Calculated properties

Task: estimate the rVV10 result for a 2D form of TiSnS₃Se in Pm (2 layers).
Answer: energy of cleavage 0.39 J m⁻²

Q: What does LDA give for TiP2O6F2 in P-3 (remark: doubtful: it includes the strain energy of another functional's geometry)?
A: The formation energy per atom is -2.84 eV per atom.

Q: What does r2SCAN give for substitutional Re on the Ta site (Re_Ta) (site 2 of 2) in SrTa₂V₂O₁₁ in Cm (1 in 4)?
A: The M_tot per cell is 2 μB.

Task: estimate the r2SCAN result for the (311) surface of Pt3Al in Pm-3m (3.5 Å film) (remark: doubtful: the cells may differ in a second way, such as a distortion that only some of them made, so their differences needn't come from the stated change).
Answer: mean distance to the closest neighbouring atom 2.547 angstrom, vertical distance between the film's topmost and bottommost nuclei 2.172 angstrom and shortest interatomic distance 2.493 angstrom

Q: What does MACE-MPA-0 (machine-learned potential) give for neutral antisite In on the P sublattice (InP) (next to 1 Al and 3 In) in InAl₃P₃As in R3m (32-atom cell, from the pure elements)?
A: The energy of formation is 2.58 eV.

Task: estimate the SOGGA11 result for Pt₇Cu₂ in P3̄1m.
Answer: DOS within ~0.4 eV of E_F 1.178 states/eV per atom

Task: estimate the PBEsol result for UB2 in P6/mmm.
Answer: DOS within ~0.2 eV of E_F 0.882 states/eV per atom and Fermi-surface average of v_F 2.702 10⁵ m/s

Q: What does PBEsol+U give for the (112̄0) surface of AgCuF₆ in R3̄ (10.5 Å film) (remark: doubtful)?
A: The highest spin moment of any atom is 0.003 μB.

Task: estimate the r2SCAN result for the (110) surface of Ta₃TiVC₅ in I4mm (4.4 Å film).
Answer: mean distance to the closest neighbouring atom 2.106 angstrom, vertical distance between the film's topmost and bottommost nuclei 2.265 angstrom and shortest interatomic distance 2.034 angstrom

Task: estimate the PBEsol result for CaTi2O4 in Cmcm.
Answer: bulk modulus 197 GPa

Task: estimate the optB88-vdW result for a thin (101̄0)-oriented layer of TiV₂ (about 13 Å thick, with Zn for the outermost V).
Answer: DOS within ~0.2 eV of E_F 1.464 states/eV per atom

Task: estimate the MS1 result for the (111) surface of MoZn₃ in Pm3̄m (4.4 Å film) (remark: doubtful: it includes the strain energy of another functional's geometry).
Answer: surface energy 1.81 J m⁻²

Q: What does OFR2 give for ordered IrIn₀.₅Ga₀.₅ in P4/mmm (remark: doubtful: it includes the strain energy of another functional's geometry)?
A: The formation energy per atom is -0.28 eV per atom.

Q: What does PBEsol+SOC give for the (110) surface of FeRh2Al3 in P4/mmm (4.1 Å film)?
A: The surface energy is 2.17 J m⁻².

Q: What does WC give for the (100) surface of VW in Cmmm (4.6 Å film)?
A: The DOS within ~0.2 eV of E_F is 1.851 states/eV per atom.

Task: estimate the PBEsol result for substitutional Te on the S site (TeS) (next to 1 Ag, 2 Cr and 1 Ti) in AgCrTiS₄ in I2₁2₁2₁ (1 in 16).
Answer: lattice parameter a 7.121 angstrom, b lattice parameter 7.310 angstrom, cell parameter along the c axis 10.11 angstrom, mean dopant–neighbour distance over the 4 closest atoms 2.687 angstrom and ΔV_atom/V_atom 2.109 %

Q: What does r²SCAN+D3(BJ) give for a sheet of AgAuCl4 in C2/c (2 layers) (remark: doubtful)?
A: The orientationally averaged effective hole mass (harmonic average) is 1.386 m0.

Task: estimate the rVV10 result for CdAt₂ in R3̄m.
Answer: formation energy per atom -0.60 eV per atom

Task: estimate the LDA result for the (010) surface of Mo2Si3C5 in Imm2 (15.3 Å film).
Answer: calculated band gap 0.00 eV

Q: What does MACE-MPA-0 (machine-learned potential) give for a neutral vacant N site (VN) in InAl₂NP₂ in I4̄m2 (30-atom cell, from the pure elements)?
A: The energy of formation is 2.91 eV.

Task: estimate the r2SCAN result for CdSnZn2Te4 in I-4.
Answer: electron effective mass 0.23 m0

Task: estimate the HSE06 result for the (100) surface of LaAg₂Zn₂ in I4/mmm (4.3 Å film).
Answer: calculated band gap 0.00 eV

Task: estimate the HISS result for the (101) surface of La₃Ti₂N₆ in I4/mmm (11.6 Å film).
Answer: DOS within ~0.2 eV of E_F 0.256 states/eV per atom

Task: estimate the MACE-MPA-0 (machine-learned potential) result for Nb₄Co₅NiAl₂ in Amm2 (remark: doubtful: the cell and its end members may not have kept one structure).
Answer: mixing enthalpy with respect to P63/mmc Nb₂Co₃Al and P63/mmc Nb₂Ni₃Al -2.695 meV/atom